Calculated properties

crystal & space group & case & functional & remark & result \\
\hline
otherwise H-covered Si(110) & - & band of the bend of SiH bonded to three Si (6 modes per cell) at the reacting site before the step Cl* + H* → HCl(g) (at two bonded surface atoms (Si-Cl and Si-H)), 1.3 nm² cell & rev-vdW-DF2 & - & intensity-weighted average harmonic wavenumber 606 cm^-1 \\
4H-CSi & - & carbon–oxygen defect pair (C$_\text{i}$–O$_\text{i}$), 4H polytype, charge +1, Cs symmetry, local vibrational mode: the 4th highest of 4, in a phonon gap & r²SCAN & its lab check passed, but had no case like this & ω$_{harm}$ 659 cm^-1; harmonic LVM frequency with the defect's ¹⁶O replaced by ¹⁸O 649 cm^-1; wavenumber ν̃ in the harmonic approximation (Si-30 replacing one Si-28 atom 1.72 Å away from the defect's C) 654 cm^-1 \\
InGaZnO4 & P2/m & N on O's site next to interstitial H, Ga and Zn ordered in rows, charge 0, Cs symmetry, local vibrational mode: the 3rd highest of 3, a bend or wag of H across its bond to N & RPBE at r²SCAN's lattice & - & ω$_{harm}$ 908 cm^-1 \\
H-covered Ge(001)-2×1, with its top layer of Si & - & band of the bend of SiH bonded to two Ge (the higher in wavenumber of 2 such; one mode per cell) at the reacting site after the step H* + H* → H2(g) (with both atoms from the first of two neighbouring top atoms that aren't dimerised (SiH-H and SiH-H); each site atom also has an outer H), computational cell 2.6 nm² in area & GGA-PBEsol & the product may have lower forms & harmonic vibrational wavenumber ν̃ 600 cm^-1 \\